First-principles data

Ga5AlP3As3 (P3m1), neutral H interstitial, 36-atom cell, from the pure elements
functional: r²SCAN
E$_f$: 2.2 eV

In$_3$GaS$_4$Te$_2$ (Cm, monoclinic), neutral point defect $\mathrm{S_{i}}$, 30-site supercell, all Δμ = 0 relative to the elemental phases
functional: r²SCAN
E$_f$: 0.1 eV

Pd$_{12}$Sn$_3$Bi (P4/mmm, tetragonal), neutral point defect $\mathrm{Pd_{Sn}}$ (site 2 of 2), 32-site supercell, all Δμ = 0 relative to the elemental phases
functional: TM
remark: doubtful: it includes the strain energy of another functional's geometry
E$_f$: 2.4 eV

YCu$_3$Al$_2$ (Cmmm, orthorhombic), neutral point defect $\mathrm{V_{Cu}}$ (8-fold site), 36-site supercell, all Δμ = 0 relative to the elemental phases
functional: PET-OMAD-S (machine-learned potential)
E$_f$: 1.3 eV

Hf$_2$SnGeO$_8$ (Pmmm, orthorhombic), neutral point defect $\mathrm{V_{Ge}}$, 48-site supercell, all Δμ = 0 relative to the elemental phases
functional: AM05
remark: doubtful: it includes the strain energy of another functional's geometry
E$_f$: 10.8 eV

MgCd$_3$ZnTe$_5$ (Cm, monoclinic), neutral point defect $\mathrm{V_{Te}}$ (next to 3 Cd and 1 Mg), 30-site supercell, all Δμ = 0 relative to the elemental phases
functional: PET-OMat-S+D3(BJ) (machine-learned potential)
E$_f$: 2.6 eV

Au$_3$Ag$_7$Al (P3, trigonal), neutral point defect $\mathrm{V_{Au}}$, 33-site supercell, all Δμ = 0 relative to the elemental phases
functional: r²SCAN
E$_f$: 1.0 eV

CrCoB (Fmmm, orthorhombic), neutral point defect $\mathrm{Co_{Cr}}$, 36-site supercell, all Δμ = 0 relative to the elemental phases
functional: r²SCAN
remark: doubtful
E$_f$: -0.9 eV

CdHgSSe (Pmn21), neutral S-on-Se antisite, 32-atom cell, from the pure elements
functional: BLYP
remark: doubtful: it includes the strain energy of another functional's geometry
E$_f$: -0.4 eV

Cd$_7$HgS$_4$Se$_4$ (P1, triclinic), neutral point defect $\mathrm{V_{Cd}}$ (site 3 of 7), 32-site supercell, all Δμ = 0 relative to the elemental phases
functional: PBEsol
E$_f$: 3.5 eV

Sr$_2$Cu$_6$As$_5$ (I4/mmm, tetragonal), neutral point defect $\mathrm{V_{Cu}}$ (4-fold site), 26-site supercell, all Δμ = 0 relative to the elemental phases
functional: r2SCAN+SOC
remark: doubtful: it includes the strain energy of another functional's geometry
E$_f$: -0.1 eV

ScPd$_2$Ag (P4/mmm, tetragonal), neutral point defect $\mathrm{V_{Sc}}$, 32-site supercell, all Δμ = 0 relative to the elemental phases
functional: PBEsol
E$_f$: 2.8 eV

Ba2GaAsP (Pmmn), neutral As interstitial, 30-atom cell, from the pure elements
functional: LDA
remark: doubtful: it includes the strain energy of another functional's geometry
E$_f$: -0.1 eV

UCo2Si2 (Fmmm), neutral U vacancy, 30-atom cell, from the pure elements
functional: MACE-MPA-0 (machine-learned potential)
E$_f$: 3.3 eV

Y$_3$Sc$_4$AlN$_8$ (P2, monoclinic), neutral point defect $\mathrm{V_{Sc}}$ (site 1 of 4), 32-site supercell, all Δμ = 0 relative to the elemental phases
functional: PBEsol
E$_f$: 9.1 eV

LaYAsSb (R3m, rhombohedral), neutral point defect $\mathrm{Y_{La}}$, 28-site supercell, all Δμ = 0 relative to the elemental phases
functional: vdW-DF-C09
remark: doubtful: it includes the strain energy of another functional's geometry
E$_f$: 0.2 eV